Task: estimate the r2SCAN on r2SCAN+rVV10 geometries result for a Ga atom (bonded to 3 C, and to O of the surface) of intact adsorbed GaEt3 on hydroxyl-covered monoclinic ZrO2(-111) with a bridging OH density of 4.5 × 10¹⁴ cm⁻² (at a coverage of 0.75/nm²) (remark: a bond of the surface opens).
Answer: Bader atomic charge q(Ga) in the electronic ground state 1.36 e, final-state partial charge on Ga from Bader analysis, including the charge of the core hole 1.62 e and adsorbate's uptake of Bader electrons in response to core ionisation (overstates the charge transfer) 0.18

Q: What does RPBE give for Br diffusion along the coincidence interface of Rh(111) with Al-terminated α-Al2O3(0001) (matched at 3:1 surface cells, rotated by 30°, Al2O3 strained by -2.2% and -2.2%) (remark: the same calculation in r2SCAN missed its lab check; an idealized interface; the cell's two interfaces act on each other across the thin layer)?
A: The relative energy of substitutional Br, referenced to the most stable Br state there is 0.48 eV and the energy of the Br_Rh–V_Rh pair relative to the most stable Br state there is 0.00 eV.

Q: What does ωB97M-V//ωB97X-D3(BJ) give for the dissociative (e,2e) ionization of gas-phase Cr(C2H4)(CO)4 to C2H4⁺ and neutral Cr(CO)4 (remark: not checked against measurements)?
A: The thermodynamic energy threshold E_thr at 0 K is 11.56 eV.

Task: estimate the r2SCAN ΔSCF result for an O vacancy neighboring La on the Zr site in HZO (HfZrO4) (space group Pc) (polar orthorhombic phase, Hf and Zr in alternate (001) planes, charge -3, on the O site with 2 Zr at 2.04 to 2.16 Å and 1 Hf at 2.13 Å, atom: Hf with 6 O at 2.05 to 2.51 Å, 2.0 Å from the defect) (remark: such values missed their lab check, which had only other elements; the frozen core may make Hf's shifts 10 to 20% too large).
Answer: Hf 4f core-level shift relative to the perfect crystal -1.69 eV, initial-state contribution to the Hf 4f core-level shift relative to the perfect crystal -0.84 eV and final-state contribution to the Hf 4f core-level shift relative to the perfect crystal -0.85 eV

Task: estimate the r2SCAN+rVV10 result for polar orthorhombic (Pca21) ZrO2 with uncompensated vacancies on 3.12% of the O sites (clamped to the polar phase's (001) plane at -2% biaxial strain, in its own lowest orientation, Zr32O62 cell).
Answer: effective coordination of Zr atoms 6.5, d_mean(Zr), bond length 2.143 Å, effective coordination of O atoms 3.4 and d_mean(O), bond length 2.142 Å

Q: What does hybrid DFT (HSE06) give for interstitial P in rhombohedral Bi2Se3 (space group R-3m) (remark: a lower state may be missing; spin-orbit coupling matters here, and is left out; a charge may not be stable; this method missed its lab check)?
A: The (3+/−) transition level above the valence band is 0.75 eV and the (3+/−) transition level below the conduction band is 0.09 eV.

Q: What does DFT (r2SCAN) give for Mn on the Ti site in anatase (titania) (net magnetization 4 μB (q = -1), 5 μB (q = -2)) (remark: one charge would lose its carrier to a band; such values missed their lab check)?
A: The Franck–Condon relaxation energy in charge state -1 after a vertical transition from charge state -2 is 0.91 eV, the Huang–Rhys factor S for relaxation in charge state -1 from the geometry of charge state -2 is 17, the effective harmonic phonon energy of the q = -1 potential energy curve in the -1/-2 configuration coordinate diagram is 47 meV and the effective harmonic phonon energy of the q = -2 potential energy curve in the -1/-2 configuration coordinate diagram is 31 meV.

Q: What does B3LYP-D4/C-PCM give for the Si(NH2)3-NH2 cluster (model of Si3N4) at the intermediate of aqueous Si-N bond cleavage by HF (4 further explicit waters, etchant at 1 mol/L, associative path; at this point: adduct)?
A: The Si-N bond distance (bond to the leaving group) is 2.011 Å, the internuclear separation R(Si–F) of the new bond is 1.717 Å and the angle of the new bond relative to the bond to the leaving group is 179 deg.

Q: What does DD-PBE0 on HSE06 geometries give for Y on the Hf site neighboring Al on the Hf site in ferroelectric orthorhombic hafnium dioxide (charge -1, spin 1/2, about C1 symmetry, nucleus: O with 2 Hf at 2.05 to 2.09 Å and 1 Y at 2.13 Å, 2.93 Å from the atom with the most spin) (remark: this charge is never the stable one; the electron may be partly the host's own)?
A: The isotropic hyperfine interaction with the oxygen-17 nucleus is -3.36 MHz, the A_dip(¹⁷O) (A∥ = A_iso + 2A_dip) is -3.36 MHz and the site spin magnetisation (Voronoi-cell integration) is 0.018 electrons.

Task: estimate the transition-state theory on rev-vdW-DF2//r2SCAN+rVV10 result for the reaction O-Zr(C5H5)(OH)2* + H2O → O-Zr(OH)3* + CpH (co-reactant's ligand exchange; following O-H* + ZrCp(NMe2)3 → O-Zr(C5H5)(NMe2)2* + HNMe2 and then O-Zr(C5H5)(NMe2)2* + H2O → O-Zr(C5H5)(NMe2)(OH)* + HNMe2 and then O-Zr(C5H5)(NMe2)(OH)* + H2O → O-Zr(C5H5)(OH)2* + HNMe2; the grafted Zr is bonded to one O of the surface) on (101) surface of α-cristobalite SiO2 with 4.9 Q³ silanols per nm² (computational cell spanning 1.63 nm^2) (remark: r2SCAN+rVV10 missed its lab check on barriers; a higher saddle may lie on the way; a lower path may exist).
Answer: log10 k for the surface reaction of the adsorbed reactant (k in s⁻¹, 300 °C) 5.8 and log10 k for the surface reaction of the adsorbed reactant (k in s⁻¹, 400 °C) 6.9

Task: estimate the r2SCAN on HSE06 geometries result for P on Si's site next to Ti on Hf's site in HfSiO4 (space group I41/amd) (charge -2, spin 1/2, about C1 symmetry, nucleus: O with 1 Si at 1.62 Å, 1 Ti at 2.05 Å and 1 Hf at 2.21 Å, 2.05 Å from the atom with the most spin) (remark: in a test radical the isotropic part was over 25% off the all-electron value).
Answer: isotropic hyperfine interaction with the oxygen-17 nucleus 3.10 MHz and A_dip(¹⁷O) (A∥ = A_iso + 2A_dip) -1.26 MHz

Task: estimate the hybrid DFT (HSE06) result for an As vacancy neighboring Mg on the Ga site in gallium(III) arsenide (GaAs) (charge +1, spin 1/2, about C3v symmetry, nucleus: Ga with 3 As at 2.42 to 2.43 Å, with the most spin, mean of 3 alike) (remark: this charge is never the stable one; not fully relaxed; the isotropic part lacks core polarization).
Answer: gallium-69 hyperfine parameter along the principal axis of weakest coupling 35.3 MHz, gallium-69 hyperfine parameter along the principal axis of second-strongest coupling 35.6 MHz and gallium-69 hyperfine parameter along the principal axis of strongest coupling 124 MHz

Q: What does CCSD(T)//ωB97X-D3(BJ) give for the gas-phase dissociation SeMe(OtBu) → Se(OtBu) + CH3 (remark: not checked against measurements)?
A: The dissociation energy at 0 K is 2.51 eV.

Task: estimate the HSE06 on r2SCAN+rVV10 geometries result for tetragonal (P42/nmc) ZrO2 with Be on 3.12% of the cation sites and compensating vacancies on 1.56% of the O sites (clamped to the polar phase's (111) plane at 0% biaxial strain, in its own lowest orientation, one quasi-random Zr31BeO63 cell) (remark: the same calculation in r2SCAN+rVV10 missed its lab check).
Answer: total energy relative to the ferroelectric orthorhombic (Pca2_1) film 0.2 meV per formula unit

Q: What does hybrid DFT (HSE06) give for As in an interstitial position in inverse spinel zinc orthostannate (space group P4122) (chemical potentials referenced to the elemental phases) (remark: a lower state may be missing; the guest may have taken a host atom's site; an unsure finite-size correction; not checked against measurements)?
A: The ΔH_f (E_F = E_VBM + E_g/2) is 1.47 eV, the favoured charge state with the Fermi energy at the middle of the band gap is 5 e and the formation energy in the +5 charge state with the Fermi level at the valence band maximum is -6.81 eV.

Task: estimate the optB86b-vdW on r2SCAN geometries result for Y on the Ti site in hexagonal Ti2AlN (space group P63/mmc) (remark: not checked against measurements).
Answer: heat of solution of yttrium (references: bulk Y and bulk Ti) 1.57 eV

Q: What does ωB97X-D3(BJ) give for gaseous BCl2(NiPr2)⁺ (doublet, cation of: dichloro(diisopropylamino)borane)?
A: The Hirshfeld charge q(B) is 0.21 e, the Hirshfeld partial charge on each chlorine atom is 0.04 e, the summed Hirshfeld atomic charges of the diisopropylamido ligand is 0.70 e, the Hirshfeld ρ_s(B) is 0.03, the integrated spin density on each Cl atom (Hirshfeld partitioning) is 0.03 and the spin population on the N(iPr)2 ligand (Hirshfeld) is 0.91.

Task: estimate the DFT (r2SCAN) result for an O atom (bonded to 2 Ga and 1 Zn; 2.89 Å from the defect) at an O vacancy with one H 2.8 Å away (charge -1; as H on metal; the missing O was bonded to 3 Ga; the metals nearest to the vacant site are Ga at 1.5 Å, Ga at 1.6 Å, Ga at 2.3 Å, Ga at 2.9 Å and Ga at 3.1 Å) in amorphous gallium zinc oxide with an atomic Ga:Zn ratio of 5:1 (remark: not checked against measurements; a learned potential made the glass; metals trap two of the electrons; without the cell's charged background, about 0.2 eV higher per unit of positive charge; with the core hole its sign may differ).
Answer: initial-state chemical shift of the O 1s binding energy from its mean in the defect-free film -0.50 eV and change in the atom's initial-state O 1s binding energy on introducing the defect -0.07 eV

Q: What does DFT (r2SCAN) give for an In atom (bonded to 6 O; to 5 O without the defect; 2.76 Å from the defect) at interstitial H (charge -1; as a hydroxyl; nearest metals In at 2.6 Å, In at 2.8 Å, In at 2.8 Å, In at 2.8 Å and Ga at 2.8 Å) in amorphous In-Ga oxide (In:Ga = 2:1) (remark: such values missed their lab check, which had only other elements; a learned potential made the glass; metals trap two of the electrons, and in HSE06 such forms are almost never as stable as charge +1; includes a lasting rearrangement of the glass)?
A: The ¹¹⁵In C_Q is 118 MHz and the asymmetry parameter of the nuclear quadrupole interaction is 0.37.

Task: estimate the hybrid DFT (HSE06) result for (Mg, Sn)-codoped w-GaN with Mg on 12.5% and Sn on 12.5% of cation sites (zero pressure, one Ga36Mg6Sn6N48 SQS) (remark: not checked against measurements).
Answer: static relative permittivity ε_r normal to c at constant strain 9.68 and ε_zz (static, z ∥ c) at constant strain 10.95

Q: What does DFT (r2SCAN) give for the 12 O atoms (those within 4 Å of the defect) at interstitial H (charge -1; as H on metal; nearest metals Ga at 1.6 Å, Zn at 2.5 Å, Zn at 3.0 Å, Zn at 3.1 Å and Zn at 3.2 Å) in amorphous gallium zinc oxide with an atomic Ga:Zn ratio of 2:1 (remark: not checked against measurements; a learned potential made the glass; usually not the lowest form at this charge; without the cell's charged background, about 0.2 eV higher per unit of positive charge)?
A: The average initial-state O 1s core-level binding energy shift relative to the same atoms in the defect-free structure is -0.12 eV.

Q: What does DD-PBE0 on HSE06 geometries give for Ge on the Al site neighboring Ge on the Al site in α-aluminium oxide (space group R-3c) (charge -1, spin 1/2, about C1 symmetry, nucleus: O with 3 Al at 1.82 to 1.94 Å and 1 Ge at 2.04 Å, 2.04 Å from the atom with the most spin) (remark: this charge is never the stable one)?
A: The isotropic hyperfine interaction with the oxygen-17 nucleus is -168 MHz, the A_dip(¹⁷O) (A∥ = A_iso + 2A_dip) is -26.1 MHz, the ¹⁷O quadrupole coupling constant is 2.21 MHz and the site spin magnetisation (Voronoi-cell integration) is 0.157 electrons.

Q: What does PBEsol ΔSCF on r2SCAN+rVV10 geometries give for a Cl atom (in Cl3Zr; bonded to Zr) of the adsorbed product of the step O-H* + ZrCl4 → O-ZrCl3* + HCl on hydroxylated hexagonal La2O3(0001), with 10.0 OH per nm² (coverage 0.83 per nm²) (remark: not checked against measurements; one of several forms of this termination; the surface is metastable, as it has a lower form; the product may have lower forms; a little less sure, as it converged slowly)?
A: The Cl 2p3/2 XPS chemical shift referenced to the Cl atom bonded to Zr in the free ZrCl4 molecule is -4.08 eV.

Q: What does ωB97M-V//ωB97X-D3(BJ) give for the unimolecular decomposition GaCl2(NiPr2)⁻ → Cl + GaCl(NiPr2)⁻ in vacuum (remark: not checked against measurements)?
A: The 0 K dissociation energy is 3.20 eV.

Q: What does harmonic transition-state theory on r2SCAN+rVV10//rev-vdW-DF2 give for the reaction Si3H8* → SiH3SiH2SiH2* + H* on Si-terminated PtSi(011) (axes b < a < c) precovered with 3.8 CH3 per nm² (periodic surface cell of 1.58 square nanometres) (remark: the same calculation in rev-vdW-DF2 missed its lab check on clean surfaces' barriers)?
A: The decadic logarithm of the forward rate coefficient in s⁻¹ at 200 °C is 8.8, the decadic logarithm of the forward rate coefficient in s⁻¹ at 300 °C is 9.3, the decadic logarithm of the forward rate coefficient in s⁻¹ at 400 °C is 9.6 and the base-10 logarithm of the per-site reverse rate constant in s⁻¹ at 300 °C and unit coverages is -3.8.

Task: estimate the r2SCAN ΔSCF result for an In atom (with a share of the trapped electrons; neighbours O at 2.11, 2.23, 2.24, 2.25 and 2.41 Å; nearest metal In at 2.93 Å; 1.97 Å from the defect) at an O vacancy (charge 0; the missing O was bonded to 2 In and 1 Ga; nearest metals In at 1.5 Å, In at 2.0 Å, Ga at 2.1 Å, Ga at 3.2 Å and Zn at 3.4 Å) in amorphous indium gallium zinc oxide with an atomic ratio of In:Ga:Zn = 2:1:2 (remark: not checked against measurements; a learned potential made the glass).
Answer: core-electron binding energy shift ΔCEBE of In 3d from the In mean in the defect-free film -0.44 eV

Task: estimate the RPBE//rev-vdW-DF2 result for CH3CH(CH3)OH* → CH3CH(CH3)O* + H* on Mo(110) precovered with 8.0 Cl/nm² (periodic surface cell of 1.12 square nanometres) (remark: any barrier to entering the layer is left out).
Answer: E_TS relative to the gas-phase reactant 1.65 eV

Q: What does DFT (r2SCAN) give for heavily sulfur-doped GaSb (F-43m, 1.1×10²¹ dopant atoms/cm³ on 6.25% of the antimony sites) (ordered array of charge-neutral dopants, undoped lattice constants from r2SCAN+rVV10) (remark: not checked against measurements; rough, as the carriers share unlike valleys)?
A: The calculated strain-only band gap change ΔE_g on doping is 0.063 eV.

Task: estimate the r2SCAN with half a core hole result for an O atom (neighbours Ga at 1.83 Å (which has 4 O), Ga at 1.87 Å (4 O), In at 2.21 Å (6 O)) in amorphous indium gallium zinc oxide with an atomic ratio of In:Ga:Zn = 1:4:1 (quenched sample no. 4, free of defects, convolved with a 1 eV broadening function, energies calibrated on the observed peak of ZnO) (remark: such values missed their lab check; a learned potential made the glass).
Answer: oxygen K-edge XAS onset (0.25 Mb cross-section threshold) 532.68 eV, intensity-weighted mean energy of the O K-edge absorption (528–548 eV) 538.93 eV, position of the 1st of 3 absorption peaks at the O K edge 534.0 eV, O K-edge NEXAFS peak energy (2nd peak out of 3) 536.3 eV and hν at O K-edge XAS peak 3 of 3 538.1 eV

Task: estimate the ωB97X-D3(BJ) result for the transition state of the gas-phase protolysis MoI4 + N2H4 → Mo(NH2NH)I3 + HI (triplet path).
Answer: length of the breaking Mo–I bond 4.50 Å, breaking-bond Mo-I MBO 0.04, length of the breaking H–N bond 1.38 Å, breaking-bond H-N MBO 0.28, r(Mo–N) for the bond being formed 2.00 Å and Mayer bond order (MBO) of the Mo–N bond being formed 1.28

Q: What does harmonic transition-state theory on RPBE//rev-vdW-DF2 give for the reaction Ru(Me-amd)2(CO)2* → Ru(CH3NC(CH3)NCH2)(Me-amd)(CO)2* + H* on Al-terminated RuAl(100) precovered with 13.6 H per nm² (1.61 nm² cell, Me-amd: N,N'-dimethylacetamidinate) (remark: may be too fast, as any rise to the separated fragments isn't counted)?
A: The decadic logarithm of the forward rate coefficient in s⁻¹ at 200 °C is -2.1, the decadic logarithm of the forward rate coefficient in s⁻¹ at 300 °C is 0.2, the decadic logarithm of the forward rate coefficient in s⁻¹ at 400 °C is 1.9 and the base-10 logarithm of the reaction probability per incident gas molecule at 300 °C, if not blocked by the layer is -15.1.

Task: estimate the RPBE//rev-vdW-DF2 result for MoSi2 deposition via MoCl4(g) + 3 SiH3CH3(g) → MoSi2(s) + SiCl4(g) + 3 H2(g) + 3 CH4(g) (remark: this method missed its lab check, putting depositions too far uphill).
Answer: reaction energy (electronic) -4.43 eV, reaction free energy at 200 °C with each gas at 1 bar -5.43 eV, reaction free energy at 300 °C with each gas at 1 bar -5.64 eV and reaction free energy at 400 °C with each gas at 1 bar -5.86 eV